{"compound": "rhombohedral Pt3Ni(11-20) slab", "space_group": "R-3m", "system": "slab thickness = 5.4 Å", "method": "MEAM (force field)", "surface formation energy [J/m2]": 2.1}
{"compound": "tetragonal ordered Ag2Te0.5Se2.5", "space_group": "I4/m", "method": "GGA-PBEsol", "N(E) within ~0.2 eV of EF [states/eV per atom]": 0.449, "arithmetic mean of the Voigt and Reuss shear moduli [GPa]": 25.09, "Hill-averaged Young's modulus [GPa]": 68.18, "elastic modulus C11 [GPa]": 129.2, "elastic modulus C12 [GPa]": 55.70, "elastic modulus C13 [GPa]": 49.45}
{"compound": "cubic BaZrO3", "system": "P_O defect, 16.7% P-doped", "method": "HSE", "theoretical max. energy gap near EF [eV]": 1.409, "theoretical E_LUMO − E_HOMO [eV]": 0.000, "experiment": "undoped BaZrO3 (cubic perovskite, Pm-3m): band gap = 5.33 eV"}
{"compound": "TaMo3Se7Te", "space_group": "P3m1", "method": "rVV10", "N(E) within ~0.4 eV of EF [states/eV per atom]": 0.269}
{"compound": "monoclinic Ti3CuAl2", "space_group": "P2/m", "system": "Mn_Cu defect, on 1 of 4 sublattice sites", "method": "HSE", "N(E) within ~0.4 eV of EF [states/eV per atom]": 0.604}
{"compound": "monoclinic ordered Sc0.4In0.2Ga0.4N(001) slab", "space_group": "C2/m", "system": "slab thickness = 9.9 Å", "method": "GGA-PBEsol", "VBM depth below vacuum [eV]": 5.3}
{"compound": "trigonal Nb2Pt3S8Se2", "space_group": "P-3m1", "system": "neutral V_Pt defect (next to 6 Se), 45-site supercell, all Δμ = 0 relative to the elemental phases", "method": "optB88-vdW", "remark": "doubtful: it includes the strain energy of another functional's geometry", "E_form [eV]": 2.7}
{"compound": "tetragonal MnCo2Ga3(110) slab", "space_group": "P4/mmm", "system": "slab thickness = 7.8 Å", "method": "GGA-PBEsol", "N(E) within ~0.2 eV of EF [states/eV per atom]": 0.781, "DOS spin polarization near EF [%]": -13.48, "maximum local spin moment [μ_B]": 3.103}
{"compound": "A15 Ta3Au", "system": "Mn_Au defect, on 1 of 8 sublattice sites", "method": "r²SCAN", "energy of substitution [eV]": -0.1}
{"compound": "orthorhombic Ti2Ta2Pt4Al3Cu5", "space_group": "Fmm2", "method": "GGA-PBEsol", "theoretical Eg [eV]": 0.0}
{"compound": "tetragonal U2Fe2Sn", "space_group": "P4/mbm", "system": "In_Sn defect, 25% In-doped", "method": "r2SCAN+SOC", "remark": "doubtful: the average over energy may be far from the value at the Fermi level itself, and can even change the other way", "N(E) within ~0.4 eV of EF [states/eV per atom]": 1.359}
{"compound": "tetragonal Ba5Hf4S13", "space_group": "I4/mmm", "system": "Ca_Ba defect (site 2 of 3), on 1 of 10 sublattice sites", "method": "HSE", "theoretical max. energy gap near EF [eV]": 1.395, "theoretical E_LUMO − E_HOMO [eV]": 1.395}
{"compound": "orthorhombic HfPt3Pd4(010) slab", "space_group": "Immm", "system": "slab thickness = 9.9 Å", "method": "HSE", "remark": "doubtful: it includes the strain energy of another functional's geometry", "surface formation energy [J/m2]": 1.9}
{"compound": "LaAgSb", "space_group": "P63/mmc", "system": "Ge substituting for Sb, 1 in 12", "method": "optB88-vdW", "remark": "doubtful: it includes the strain energy of another functional's geometry", "energy of substitution [eV]": 0.7}
{"compound": "monoclinic Nb2WMo8(001) slab", "space_group": "C2/m", "system": "slab thickness = 20.4 Å", "method": "r2SCAN+rVV10", "work function [eV]": 3.8}
{"compound": "InAl6Sb7", "space_group": "R3m", "system": "neutral Sb vacancy (site 6 of 7), 42-atom cell", "method": "GGA-PBEsol", "theoretical E_LUMO − E_HOMO [eV]": 0.000}